Relaxed structures from a DFT study of these cases:
- a 2-atom Pt cluster on W(110), with half a layer of O in threefold hollows (2×1)
- a single Pt adatom on W(110), with half a layer of O in threefold hollows (2×1)
- a 3-atom Pt cluster on W(110), with half a layer of O in threefold hollows (2×1)
- a 4-atom Pt cluster on W(110), with half a layer of O in threefold hollows (2×1)
- a 5-atom Pt cluster on W(110), with half a layer of O in threefold hollows (2×1)
- a 6-atom Pt cluster on W(110), with half a layer of O in threefold hollows (2×1)

They can include metastable forms and reference structures, such as a clean host or a free molecule. Learned potentials proposed many of the starting structures, and made any amorphous part.

A slab (O8PtW64), relaxed in r2SCAN+rVV10 with the first 32 atoms held:
73
Lattice="10.9511 0 0 -3.6504 10.3248 0 0 0 26.4" pbc="T T F"
W 0.913 1.291 2
W 3.65 1.291 2
W 6.388 1.291 2
W 9.126 1.291 2
W 0 3.872 2
W 2.738 3.872 2
W 5.476 3.872 2
W 8.213 3.872 2
W -0.913 6.453 2
W 1.825 6.453 2
W 4.563 6.453 2
W 7.301 6.453 2
W -1.825 9.034 2
W 0.913 9.034 2
W 3.65 9.034 2
W 6.388 9.034 2
W 0 0 4.235
W 2.738 0 4.235
W 5.476 0 4.235
W 8.213 0 4.235
W -0.913 2.581 4.235
W 1.825 2.581 4.235
W 4.563 2.581 4.235
W 7.301 2.581 4.235
W -1.825 5.162 4.235
W 0.913 5.162 4.235
W 3.65 5.162 4.235
W 6.388 5.162 4.235
W -2.738 7.744 4.235
W 0 7.744 4.235
W 2.738 7.744 4.235
W 5.476 7.744 4.235
W 2.72 3.885 6.446
W 1.802 6.457 6.442
W 0.915 1.316 6.481
W 3.637 1.307 6.456
W 6.386 1.295 6.501
W 9.113 1.295 6.468
W -0.013 3.884 6.499
W 5.469 3.877 6.499
W 8.197 3.883 6.468
W -0.935 6.47 6.498
W 4.547 6.452 6.476
W 7.274 6.469 6.477
W 0.895 9.047 6.451
W 3.646 9.04 6.499
W 6.376 9.045 6.502
W -1.838 9.051 6.513
W 3.543 5.24 8.639
W 2.622 7.812 8.634
W 5.384 0.084 8.658
W 10.867 0.139 8.698
W 7.326 2.549 8.724
W 1.845 2.57 8.703
W 9.957 2.647 8.666
W 4.471 2.667 8.657
W 0.924 5.14 8.707
W 6.387 5.135 8.719
W 9.017 5.278 8.67
W 0.007 7.724 8.7
W 8.124 7.802 8.741
W -0.889 10.316 8.706
W 4.58 10.293 8.742
W 5.444 7.691 8.752
O 6.802 0.915 9.869
O 1.424 0.971 9.885
O 0.408 3.499 9.851
O 5.901 3.479 9.854
O 4.95 6.02 9.875
O -0.481 6.073 9.858
O 3.951 8.623 9.856
O -1.329 8.679 9.875
Pt 6.733 8.929 10.654

A slab (O8PtW64), relaxed in RPBE with the first 32 atoms held:
73
Lattice="10.9511 0 0 -3.6504 10.3248 0 0 0 26.4" pbc="T T F"
W 0.913 1.291 2
W 3.65 1.291 2
W 6.388 1.291 2
W 9.126 1.291 2
W 0 3.872 2
W 2.738 3.872 2
W 5.476 3.872 2
W 8.213 3.872 2
W -0.913 6.453 2
W 1.825 6.453 2
W 4.563 6.453 2
W 7.301 6.453 2
W -1.825 9.034 2
W 0.913 9.034 2
W 3.65 9.034 2
W 6.388 9.034 2
W 0 0 4.235
W 2.738 0 4.235
W 5.476 0 4.235
W 8.213 0 4.235
W -0.913 2.581 4.235
W 1.825 2.581 4.235
W 4.563 2.581 4.235
W 7.301 2.581 4.235
W -1.825 5.162 4.235
W 0.913 5.162 4.235
W 3.65 5.162 4.235
W 6.388 5.162 4.235
W -2.738 7.744 4.235
W 0 7.744 4.235
W 2.738 7.744 4.235
W 5.476 7.744 4.235
W 0.913 1.312 6.529
W 3.635 1.308 6.497
W 6.385 1.294 6.548
W 9.113 1.295 6.516
W -0.015 3.882 6.545
W 2.718 3.885 6.486
W 5.467 3.877 6.545
W 8.195 3.884 6.511
W -0.938 6.469 6.545
W 1.8 6.457 6.483
W 4.547 6.452 6.522
W 7.272 6.471 6.526
W 0.893 9.048 6.493
W 3.646 9.039 6.546
W -1.841 9.05 6.562
W 6.374 9.046 6.554
W 5.378 0.09 8.737
W 4.466 2.672 8.739
W 3.538 5.246 8.721
W 2.615 7.815 8.714
W 2.751 0 8.788
W 10.862 0.13 8.799
W 1.833 2.576 8.785
W 7.313 2.56 8.808
W 9.949 2.654 8.75
W 0.911 5.147 8.79
W 6.374 5.145 8.806
W 9.012 5.276 8.755
W -0.002 7.733 8.782
W 5.434 7.704 8.849
W 8.121 7.811 8.842
W 4.568 10.303 8.831
O 6.798 0.922 9.993
O 1.431 0.984 10.013
O 0.406 3.504 9.975
O 5.895 3.486 9.98
O 4.938 6.022 10.002
O -0.485 6.078 9.982
O 3.931 8.627 9.979
O -1.313 8.69 10.005
Pt 6.734 8.921 10.809

A slab (O8PtW64), relaxed in PBEsol with the first 32 atoms held:
73
Lattice="10.9511 0 0 -3.6504 10.3248 0 0 0 26.4" pbc="T T F"
W 0.913 1.291 2
W 3.65 1.291 2
W 6.388 1.291 2
W 9.126 1.291 2
W 0 3.872 2
W 2.738 3.872 2
W 5.476 3.872 2
W 8.213 3.872 2
W -0.913 6.453 2
W 1.825 6.453 2
W 4.563 6.453 2
W 7.301 6.453 2
W -1.825 9.034 2
W 0.913 9.034 2
W 3.65 9.034 2
W 6.388 9.034 2
W 0 0 4.235
W 2.738 0 4.235
W 5.476 0 4.235
W 8.213 0 4.235
W -0.913 2.581 4.235
W 1.825 2.581 4.235
W 4.563 2.581 4.235
W 7.301 2.581 4.235
W -1.825 5.162 4.235
W 0.913 5.162 4.235
W 3.65 5.162 4.235
W 6.388 5.162 4.235
W -2.738 7.744 4.235
W 0 7.744 4.235
W 2.738 7.744 4.235
W 5.476 7.744 4.235
W 3.637 1.309 6.445
W 2.719 3.886 6.433
W 1.8 6.458 6.431
W 0.894 9.048 6.441
W 0.913 1.317 6.465
W 6.385 1.294 6.487
W 9.112 1.296 6.458
W -0.016 3.885 6.484
W 5.466 3.877 6.484
W 8.196 3.885 6.457
W -0.938 6.471 6.483
W 4.545 6.451 6.461
W 7.272 6.469 6.464
W 3.644 9.04 6.486
W 6.376 9.047 6.492
W -1.84 9.052 6.496
W 5.384 0.091 8.637
W 4.471 2.673 8.635
W 9.955 2.658 8.646
W 3.543 5.246 8.618
W 9.017 5.285 8.649
W 2.619 7.818 8.615
W 10.87 0.151 8.678
W 1.834 2.576 8.674
W 7.314 2.554 8.696
W 0.913 5.146 8.679
W 6.376 5.139 8.693
W -0.005 7.729 8.674
W 5.429 7.692 8.723
W 8.124 7.81 8.719
W -0.9 10.321 8.678
W 4.572 10.296 8.72
O 6.808 0.917 9.847
O 0.415 3.503 9.828
O 5.904 3.481 9.833
O -0.476 6.075 9.837
O 3.957 8.623 9.838
O 1.43 0.977 9.864
O 4.951 6.02 9.854
O -1.328 8.684 9.853
Pt 6.725 8.93 10.611

A slab (O8Pt2W64), relaxed in r2SCAN+rVV10 with the first 32 atoms held:
74
Lattice="10.9511 0 0 -3.6504 10.3248 0 0 0 26.4" pbc="T T F"
W 0.913 1.291 2
W 3.65 1.291 2
W 6.388 1.291 2
W 9.126 1.291 2
W 0 3.872 2
W 2.738 3.872 2
W 5.476 3.872 2
W 8.213 3.872 2
W -0.913 6.453 2
W 1.825 6.453 2
W 4.563 6.453 2
W 7.301 6.453 2
W -1.825 9.034 2
W 0.913 9.034 2
W 3.65 9.034 2
W 6.388 9.034 2
W 0 0 4.235
W 2.738 0 4.235
W 5.476 0 4.235
W 8.213 0 4.235
W -0.913 2.581 4.235
W 1.825 2.581 4.235
W 4.563 2.581 4.235
W 7.301 2.581 4.235
W -1.825 5.162 4.235
W 0.913 5.162 4.235
W 3.65 5.162 4.235
W 6.388 5.162 4.235
W -2.738 7.744 4.235
W 0 7.744 4.235
W 2.738 7.744 4.235
W 5.476 7.744 4.235
W 9.103 1.294 6.432
W 8.2 3.889 6.447
W 7.287 6.468 6.443
W 6.369 9.039 6.43
W 0.899 1.285 6.471
W 3.632 1.301 6.512
W 6.369 1.307 6.503
W -0.004 3.876 6.495
W 2.726 3.88 6.499
W 5.467 3.898 6.498
W -0.912 6.455 6.502
W 1.813 6.458 6.476
W 4.56 6.476 6.486
W -1.838 9.033 6.482
W 0.889 9.049 6.483
W 3.628 9.048 6.496
W 10.843 0.072 8.614
W 9.925 2.652 8.626
W 8.123 7.828 8.639
W 1.771 2.541 8.736
W 7.314 2.566 8.688
W 4.486 2.675 8.75
W 6.41 5.156 8.691
W 3.581 5.261 8.719
W 9.041 5.256 8.654
W 0.014 7.717 8.727
W 5.496 7.726 8.694
W 2.65 7.83 8.669
W 4.579 10.303 8.688
W 5.399 0.084 8.752
W 0.943 5.134 8.756
W -0.929 10.291 8.774
O 4.079 8.654 9.849
O 1.218 0.86 9.866
O 6.915 0.933 9.878
O 0.291 3.467 9.857
O 6.035 3.554 9.887
O -0.494 6.071 9.869
O 5.058 6.129 9.88
O -1.427 8.6 9.876
Pt 4.076 1.078 10.744
Pt 3.058 3.709 10.679

A slab (O8Pt2W64), relaxed in r2SCAN+rVV10 with the first 32 atoms held:
74
Lattice="10.9511 0 0 -3.6504 10.3248 0 0 0 26.4" pbc="T T F"
W 0.913 1.291 2
W 3.65 1.291 2
W 6.388 1.291 2
W 9.126 1.291 2
W 0 3.872 2
W 2.738 3.872 2
W 5.476 3.872 2
W 8.213 3.872 2
W -0.913 6.453 2
W 1.825 6.453 2
W 4.563 6.453 2
W 7.301 6.453 2
W -1.825 9.034 2
W 0.913 9.034 2
W 3.65 9.034 2
W 6.388 9.034 2
W 0 0 4.235
W 2.738 0 4.235
W 5.476 0 4.235
W 8.213 0 4.235
W -0.913 2.581 4.235
W 1.825 2.581 4.235
W 4.563 2.581 4.235
W 7.301 2.581 4.235
W -1.825 5.162 4.235
W 0.913 5.162 4.235
W 3.65 5.162 4.235
W 6.388 5.162 4.235
W -2.738 7.744 4.235
W 0 7.744 4.235
W 2.738 7.744 4.235
W 5.476 7.744 4.235
W 9.103 1.294 6.432
W 8.2 3.889 6.447
W 7.287 6.468 6.443
W 6.369 9.039 6.431
W 0.899 1.285 6.471
W 3.632 1.302 6.512
W 6.369 1.308 6.502
W -0.003 3.876 6.495
W 2.726 3.88 6.499
W 5.468 3.898 6.497
W -0.912 6.455 6.501
W 1.814 6.458 6.476
W 4.561 6.476 6.486
W -1.838 9.033 6.482
W 0.889 9.05 6.484
W 3.628 9.049 6.496
W 10.844 0.072 8.614
W 9.926 2.653 8.626
W 8.123 7.829 8.639
W 1.772 2.542 8.736
W 7.316 2.567 8.687
W 4.487 2.676 8.75
W 6.411 5.157 8.69
W 3.581 5.26 8.719
W 9.042 5.256 8.654
W 0.013 7.718 8.727
W 5.496 7.727 8.694
W 2.65 7.831 8.669
W 4.58 10.304 8.688
W 5.4 0.084 8.752
W 0.943 5.136 8.755
W -0.929 10.293 8.775
O 4.079 8.655 9.849
O 1.219 0.861 9.867
O 6.916 0.935 9.878
O 0.29 3.469 9.857
O 6.037 3.554 9.887
O -0.493 6.072 9.87
O 5.059 6.129 9.879
O -1.428 8.602 9.876
Pt 4.081 1.075 10.744
Pt 3.059 3.708 10.68

A slab (O8Pt2W64, net moment 0.7 μB), relaxed in r2SCAN+rVV10 with the first 32 atoms held:
74
Lattice="10.9511 0 0 -3.6504 10.3248 0 0 0 26.4" pbc="T T F"
W 0.913 1.291 2
W 3.65 1.291 2
W 6.388 1.291 2
W 9.126 1.291 2
W 0 3.872 2
W 2.738 3.872 2
W 5.476 3.872 2
W 8.213 3.872 2
W -0.913 6.453 2
W 1.825 6.453 2
W 4.563 6.453 2
W 7.301 6.453 2
W -1.825 9.034 2
W 0.913 9.034 2
W 3.65 9.034 2
W 6.388 9.034 2
W 0 0 4.235
W 2.738 0 4.235
W 5.476 0 4.235
W 8.213 0 4.235
W -0.913 2.581 4.235
W 1.825 2.581 4.235
W 4.563 2.581 4.235
W 7.301 2.581 4.235
W -1.825 5.162 4.235
W 0.913 5.162 4.235
W 3.65 5.162 4.235
W 6.388 5.162 4.235
W -2.738 7.744 4.235
W 0 7.744 4.235
W 2.738 7.744 4.235
W 5.476 7.744 4.235
W 2.723 3.885 6.446
W 1.799 6.455 6.439
W 0.918 1.319 6.477
W 3.639 1.307 6.452
W 6.386 1.294 6.496
W 9.114 1.291 6.469
W -0.013 3.885 6.496
W 5.471 3.875 6.497
W 8.199 3.881 6.467
W 4.547 6.449 6.477
W -0.937 6.47 6.5
W 7.275 6.466 6.481
W 0.896 9.045 6.452
W 3.65 9.035 6.504
W 6.377 9.043 6.503
W -1.84 9.054 6.516
W 5.397 0.085 8.646
W 3.541 5.234 8.637
W 2.622 7.802 8.634
W 10.895 0.134 8.699
W 7.34 2.529 8.719
W 1.855 2.58 8.697
W 4.483 2.657 8.653
W 9.967 2.652 8.664
W 0.921 5.144 8.705
W 6.397 5.12 8.72
W 9.023 5.275 8.671
W 0.004 7.722 8.7
W -0.879 10.317 8.705
W 5.452 7.673 8.76
W 8.115 7.808 8.756
W 4.616 10.262 8.77
O 0.417 3.501 9.847
O 5.911 3.463 9.845
O 6.83 0.892 9.86
O 1.439 0.986 9.871
O 4.949 5.997 9.859
O -0.482 6.074 9.859
O 3.94 8.58 9.867
O -1.323 8.686 9.871
Pt 6.653 8.983 10.64
Pt 7.355 8.487 12.862

A slab (O8Pt2W64), relaxed in r2SCAN+rVV10 with the first 32 atoms held:
74
Lattice="10.9511 0 0 -3.6504 10.3248 0 0 0 26.4" pbc="T T F"
W 0.913 1.291 2
W 3.65 1.291 2
W 6.388 1.291 2
W 9.126 1.291 2
W 0 3.872 2
W 2.738 3.872 2
W 5.476 3.872 2
W 8.213 3.872 2
W -0.913 6.453 2
W 1.825 6.453 2
W 4.563 6.453 2
W 7.301 6.453 2
W -1.825 9.034 2
W 0.913 9.034 2
W 3.65 9.034 2
W 6.388 9.034 2
W 0 0 4.235
W 2.738 0 4.235
W 5.476 0 4.235
W 8.213 0 4.235
W -0.913 2.581 4.235
W 1.825 2.581 4.235
W 4.563 2.581 4.235
W 7.301 2.581 4.235
W -1.825 5.162 4.235
W 0.913 5.162 4.235
W 3.65 5.162 4.235
W 6.388 5.162 4.235
W -2.738 7.744 4.235
W 0 7.744 4.235
W 2.738 7.744 4.235
W 5.476 7.744 4.235
W 9.133 1.289 6.438
W 0.914 1.273 6.504
W 3.646 1.299 6.47
W 6.401 1.321 6.473
W -0.011 3.842 6.467
W 2.727 3.881 6.479
W 5.457 3.892 6.489
W 8.203 3.878 6.456
W -0.93 6.441 6.469
W 1.823 6.451 6.489
W 4.555 6.462 6.512
W 7.292 6.453 6.469
W -1.831 9.034 6.502
W 0.902 9.045 6.5
W 6.407 9.029 6.465
W 3.665 9.059 6.487
W 9.106 5.162 8.603
W 10.925 0.014 8.7
W 5.441 0.155 8.676
W 1.887 2.531 8.663
W 7.325 2.534 8.679
W 9.987 2.591 8.679
W 4.503 2.681 8.669
W 0.852 5.079 8.706
W 6.404 5.139 8.736
W 3.563 5.263 8.742
W 0.045 7.636 8.653
W 5.467 7.746 8.675
W 2.698 7.904 8.716
W -0.837 10.281 8.743
W 4.611 10.309 8.68
W 8.168 7.733 8.761
O 0.456 1.678 9.844
O 6.902 0.922 9.881
O 5.941 3.459 9.874
O -0.564 4.191 9.88
O 5.04 6.106 9.888
O 7.848 6.078 9.918
O 4.162 8.697 9.895
O -2.28 9.385 9.891
Pt 1.806 6.41 10.62
Pt 0.879 9.035 10.595

A slab (O8Pt2W64), relaxed in RPBE with the first 32 atoms held:
74
Lattice="10.9511 0 0 -3.6504 10.3248 0 0 0 26.4" pbc="T T F"
W 0.913 1.291 2
W 3.65 1.291 2
W 6.388 1.291 2
W 9.126 1.291 2
W 0 3.872 2
W 2.738 3.872 2
W 5.476 3.872 2
W 8.213 3.872 2
W -0.913 6.453 2
W 1.825 6.453 2
W 4.563 6.453 2
W 7.301 6.453 2
W -1.825 9.034 2
W 0.913 9.034 2
W 3.65 9.034 2
W 6.388 9.034 2
W 0 0 4.235
W 2.738 0 4.235
W 5.476 0 4.235
W 8.213 0 4.235
W -0.913 2.581 4.235
W 1.825 2.581 4.235
W 4.563 2.581 4.235
W 7.301 2.581 4.235
W -1.825 5.162 4.235
W 0.913 5.162 4.235
W 3.65 5.162 4.235
W 6.388 5.162 4.235
W -2.738 7.744 4.235
W 0 7.744 4.235
W 2.738 7.744 4.235
W 5.476 7.744 4.235
W 0.901 1.285 6.518
W 9.099 1.295 6.469
W -0.004 3.874 6.542
W 5.462 3.893 6.549
W 8.195 3.89 6.486
W -0.914 6.455 6.548
W 1.812 6.458 6.524
W 4.558 6.471 6.532
W 7.284 6.469 6.482
W -1.838 9.035 6.528
W 3.623 9.047 6.543
W 6.366 9.04 6.468
W 0.885 9.052 6.533
W 3.63 1.303 6.567
W 6.362 1.307 6.551
W 2.727 3.88 6.554
W 10.835 0.076 8.691
W 9.913 2.657 8.699
W 9.034 5.263 8.73
W 8.117 7.835 8.717
W 1.759 2.555 8.838
W 7.302 2.573 8.766
W 0.926 5.146 8.846
W 6.399 5.16 8.772
W 3.572 5.26 8.814
W -0.001 7.731 8.814
W 5.483 7.731 8.772
W 2.644 7.832 8.753
W 4.569 10.31 8.765
W 5.395 0.087 8.853
W 4.475 2.67 8.87
W -0.942 10.308 8.874
O 1.189 0.86 9.994
O 6.937 0.947 10.005
O 0.26 3.467 9.979
O 6.053 3.567 10.017
O -0.502 6.081 9.994
O 5.066 6.14 10.003
O -1.444 8.602 10.002
O 4.078 8.661 9.97
Pt 3.048 3.725 10.832
Pt 4.09 1.04 10.907

A slab (O8Pt2W64), relaxed in PBEsol with the first 32 atoms held:
74
Lattice="10.9511 0 0 -3.6504 10.3248 0 0 0 26.4" pbc="T T F"
W 0.913 1.291 2
W 3.65 1.291 2
W 6.388 1.291 2
W 9.126 1.291 2
W 0 3.872 2
W 2.738 3.872 2
W 5.476 3.872 2
W 8.213 3.872 2
W -0.913 6.453 2
W 1.825 6.453 2
W 4.563 6.453 2
W 7.301 6.453 2
W -1.825 9.034 2
W 0.913 9.034 2
W 3.65 9.034 2
W 6.388 9.034 2
W 0 0 4.235
W 2.738 0 4.235
W 5.476 0 4.235
W 8.213 0 4.235
W -0.913 2.581 4.235
W 1.825 2.581 4.235
W 4.563 2.581 4.235
W 7.301 2.581 4.235
W -1.825 5.162 4.235
W 0.913 5.162 4.235
W 3.65 5.162 4.235
W 6.388 5.162 4.235
W -2.738 7.744 4.235
W 0 7.744 4.235
W 2.738 7.744 4.235
W 5.476 7.744 4.235
W 9.1 1.296 6.422
W 8.199 3.891 6.436
W 7.286 6.471 6.431
W 6.366 9.041 6.42
W 0.897 1.284 6.458
W 3.631 1.303 6.502
W 6.366 1.309 6.486
W -0.005 3.876 6.484
W 2.726 3.882 6.492
W 5.466 3.9 6.48
W -0.914 6.455 6.487
W 1.813 6.46 6.467
W 4.558 6.477 6.471
W -1.839 9.033 6.468
W 3.624 9.05 6.483
W 0.887 9.051 6.473
W 10.838 0.077 8.593
W 9.92 2.659 8.607
W 9.041 5.263 8.63
W 8.122 7.833 8.617
W 5.399 0.091 8.729
W 1.755 2.541 8.713
W 7.303 2.57 8.662
W 4.493 2.691 8.727
W 0.932 5.139 8.733
W 6.399 5.161 8.662
W 3.583 5.278 8.699
W 0.004 7.721 8.702
W 5.485 7.733 8.666
W 2.65 7.842 8.65
W -0.945 10.294 8.748
W 4.568 10.309 8.663
O 1.219 0.857 9.848
O 0.297 3.47 9.838
O -0.492 6.074 9.848
O 4.088 8.659 9.829
O 6.913 0.938 9.857
O 6.041 3.562 9.867
O 5.066 6.136 9.857
O -1.427 8.602 9.854
Pt 3.057 3.712 10.642
Pt 4.061 1.097 10.701

A slab (O8Pt2W64, net moment 0.5 μB), relaxed in RPBE with the first 32 atoms held:
74
Lattice="10.9511 0 0 -3.6504 10.3248 0 0 0 26.4" pbc="T T F"
W 0.913 1.291 2
W 3.65 1.291 2
W 6.388 1.291 2
W 9.126 1.291 2
W 0 3.872 2
W 2.738 3.872 2
W 5.476 3.872 2
W 8.213 3.872 2
W -0.913 6.453 2
W 1.825 6.453 2
W 4.563 6.453 2
W 7.301 6.453 2
W -1.825 9.034 2
W 0.913 9.034 2
W 3.65 9.034 2
W 6.388 9.034 2
W 0 0 4.235
W 2.738 0 4.235
W 5.476 0 4.235
W 8.213 0 4.235
W -0.913 2.581 4.235
W 1.825 2.581 4.235
W 4.563 2.581 4.235
W 7.301 2.581 4.235
W -1.825 5.162 4.235
W 0.913 5.162 4.235
W 3.65 5.162 4.235
W 6.388 5.162 4.235
W -2.738 7.744 4.235
W 0 7.744 4.235
W 2.738 7.744 4.235
W 5.476 7.744 4.235
W 0.915 1.315 6.526
W 3.637 1.309 6.494
W 6.384 1.294 6.542
W 9.113 1.292 6.518
W -0.015 3.882 6.542
W 2.722 3.886 6.487
W 5.47 3.877 6.543
W 8.196 3.882 6.511
W -0.939 6.468 6.546
W 1.797 6.455 6.479
W 4.547 6.453 6.527
W 7.273 6.469 6.53
W 0.894 9.046 6.493
W 3.649 9.036 6.55
W 6.375 9.043 6.557
W -1.841 9.053 6.565
W 5.392 0.093 8.727
W 4.477 2.662 8.735
W 9.959 2.663 8.748
W 3.537 5.241 8.72
W 2.615 7.804 8.712
W 2.761 0.001 8.788
W 10.886 0.121 8.798
W 7.326 2.541 8.804
W 1.842 2.584 8.779
W 6.384 5.133 8.806
W 0.909 5.151 8.786
W 9.018 5.274 8.755
W -0.005 7.73 8.78
W 5.446 7.69 8.867
W 8.112 7.824 8.857
W 4.598 10.276 8.858
O 6.818 0.906 9.988
O 1.449 0.998 9.998
O 0.415 3.506 9.97
O 5.903 3.473 9.97
O 4.935 6.003 9.988
O -0.487 6.079 9.98
O 3.905 8.587 9.989
O -1.309 8.696 9.999
Pt 6.639 9.007 10.81
Pt 7.014 8.721 13.168

A slab (O8Pt2W64, net moment 0.3 μB), relaxed in PBEsol with the first 32 atoms held:
74
Lattice="10.9511 0 0 -3.6504 10.3248 0 0 0 26.4" pbc="T T F"
W 0.913 1.291 2
W 3.65 1.291 2
W 6.388 1.291 2
W 9.126 1.291 2
W 0 3.872 2
W 2.738 3.872 2
W 5.476 3.872 2
W 8.213 3.872 2
W -0.913 6.453 2
W 1.825 6.453 2
W 4.563 6.453 2
W 7.301 6.453 2
W -1.825 9.034 2
W 0.913 9.034 2
W 3.65 9.034 2
W 6.388 9.034 2
W 0 0 4.235
W 2.738 0 4.235
W 5.476 0 4.235
W 8.213 0 4.235
W -0.913 2.581 4.235
W 1.825 2.581 4.235
W 4.563 2.581 4.235
W 7.301 2.581 4.235
W -1.825 5.162 4.235
W 0.913 5.162 4.235
W 3.65 5.162 4.235
W 6.388 5.162 4.235
W -2.738 7.744 4.235
W 0 7.744 4.235
W 2.738 7.744 4.235
W 5.476 7.744 4.235
W 3.638 1.309 6.44
W 2.723 3.886 6.433
W 1.797 6.455 6.427
W 0.894 9.046 6.44
W 0.916 1.321 6.462
W 6.384 1.293 6.481
W 9.113 1.292 6.461
W -0.017 3.886 6.482
W 5.469 3.875 6.482
W 8.198 3.882 6.457
W 4.545 6.449 6.464
W -0.94 6.471 6.485
W 7.273 6.467 6.471
W 3.648 9.036 6.491
W 6.376 9.044 6.494
W -1.842 9.055 6.502
W 5.398 0.093 8.625
W 4.484 2.662 8.631
W 9.966 2.667 8.645
W 3.54 5.238 8.617
W 2.617 7.806 8.613
W -0.05 0.149 8.678
W 7.329 2.533 8.692
W 1.845 2.587 8.668
W 6.388 5.124 8.694
W 0.911 5.15 8.677
W 9.023 5.283 8.652
W -0.008 7.725 8.672
W 5.434 7.674 8.736
W 8.117 7.818 8.739
W -0.887 10.322 8.679
W 4.607 10.265 8.752
O 6.832 0.894 9.84
O 1.451 0.995 9.848
O 0.425 3.506 9.825
O 5.914 3.466 9.823
O 4.948 5.998 9.837
O -0.477 6.077 9.838
O 3.936 8.578 9.845
O -1.32 8.691 9.848
Pt 6.639 9.001 10.599
Pt 7.199 8.467 12.814

A slab (O8Pt3W64), relaxed in r2SCAN+rVV10 with the first 32 atoms held:
75
Lattice="10.9511 0 0 -3.6504 10.3248 0 0 0 26.4" pbc="T T F"
W 0.913 1.291 2
W 3.65 1.291 2
W 6.388 1.291 2
W 9.126 1.291 2
W 0 3.872 2
W 2.738 3.872 2
W 5.476 3.872 2
W 8.213 3.872 2
W -0.913 6.453 2
W 1.825 6.453 2
W 4.563 6.453 2
W 7.301 6.453 2
W -1.825 9.034 2
W 0.913 9.034 2
W 3.65 9.034 2
W 6.388 9.034 2
W 0 0 4.235
W 2.738 0 4.235
W 5.476 0 4.235
W 8.213 0 4.235
W -0.913 2.581 4.235
W 1.825 2.581 4.235
W 4.563 2.581 4.235
W 7.301 2.581 4.235
W -1.825 5.162 4.235
W 0.913 5.162 4.235
W 3.65 5.162 4.235
W 6.388 5.162 4.235
W -2.738 7.744 4.235
W 0 7.744 4.235
W 2.738 7.744 4.235
W 5.476 7.744 4.235
W 3.632 1.293 6.425
W 2.718 3.88 6.427
W 1.81 6.469 6.434
W 0.897 9.043 6.429
W 0.891 1.307 6.502
W 6.378 1.287 6.48
W 9.108 1.301 6.522
W -0.016 3.895 6.488
W 5.463 3.867 6.47
W 8.197 3.882 6.508
W -0.924 6.479 6.498
W 4.559 6.458 6.494
W 7.291 6.462 6.509
W 3.642 9.033 6.486
W 6.37 9.045 6.496
W -1.838 9.055 6.489
W 5.384 0.077 8.622
W 4.453 2.659 8.609
W 3.543 5.242 8.622
W 2.653 7.841 8.636
W 10.896 0.066 8.748
W 1.844 2.566 8.674
W 6.337 5.126 8.741
W 0.929 5.151 8.672
W 0.025 7.735 8.683
W 8.133 7.861 8.735
W -0.885 10.311 8.678
W 7.255 2.568 8.76
W 9.968 2.701 8.761
W 9.068 5.23 8.753
W 5.489 7.722 8.757
W 4.556 10.296 8.783
O 1.442 0.933 9.873
O 6.702 0.868 9.872
O 5.768 3.452 9.87
O 0.58 3.551 9.888
O 4.858 6.045 9.86
O -0.362 6.131 9.876
O 4.037 8.614 9.892
O -1.315 8.7 9.879
Pt 9.56 1.08 10.74
Pt 7.651 6.224 10.681
Pt 8.614 3.636 10.793

A slab (O8Pt3W64), relaxed in r2SCAN+rVV10 with the first 32 atoms held:
75
Lattice="10.9511 0 0 -3.6504 10.3248 0 0 0 26.4" pbc="T T F"
W 0.913 1.291 2
W 3.65 1.291 2
W 6.388 1.291 2
W 9.126 1.291 2
W 0 3.872 2
W 2.738 3.872 2
W 5.476 3.872 2
W 8.213 3.872 2
W -0.913 6.453 2
W 1.825 6.453 2
W 4.563 6.453 2
W 7.301 6.453 2
W -1.825 9.034 2
W 0.913 9.034 2
W 3.65 9.034 2
W 6.388 9.034 2
W 0 0 4.235
W 2.738 0 4.235
W 5.476 0 4.235
W 8.213 0 4.235
W -0.913 2.581 4.235
W 1.825 2.581 4.235
W 4.563 2.581 4.235
W 7.301 2.581 4.235
W -1.825 5.162 4.235
W 0.913 5.162 4.235
W 3.65 5.162 4.235
W 6.388 5.162 4.235
W -2.738 7.744 4.235
W 0 7.744 4.235
W 2.738 7.744 4.235
W 5.476 7.744 4.235
W 9.1 1.294 6.43
W 8.199 3.889 6.445
W 7.29 6.469 6.44
W 6.37 9.04 6.429
W 0.901 1.282 6.477
W 3.634 1.297 6.521
W 6.366 1.309 6.505
W 0.001 3.873 6.5
W 2.727 3.879 6.506
W 5.465 3.903 6.497
W -0.915 6.454 6.495
W 1.815 6.453 6.479
W 4.563 6.479 6.478
W -1.837 9.033 6.482
W 0.892 9.044 6.485
W 3.632 9.049 6.491
W 10.837 0.058 8.616
W 9.926 2.648 8.619
W 9.055 5.245 8.645
W 8.125 7.815 8.634
W 7.312 2.568 8.687
W 6.424 5.169 8.688
W 3.612 5.279 8.724
W 0.029 7.686 8.724
W 5.502 7.746 8.686
W 2.66 7.841 8.667
W 4.57 10.309 8.685
W 5.384 0.08 8.769
W 1.782 2.508 8.755
W 4.485 2.694 8.764
W 0.972 5.09 8.78
W -0.924 10.252 8.771
O 4.084 8.662 9.848
O 1.207 0.823 9.857
O 6.902 0.94 9.872
O 0.281 3.408 9.874
O 6.042 3.575 9.875
O -0.472 6.039 9.862
O 5.082 6.156 9.867
O -1.42 8.572 9.862
Pt 4.009 1.159 10.71
Pt 2.977 3.834 10.66
Pt 3.878 2.707 12.672
